PBEsol run on Zr4MnPdP2 [Pm] finished: mean distance between the manganese site and the 9 closest atoms = 2.657 Å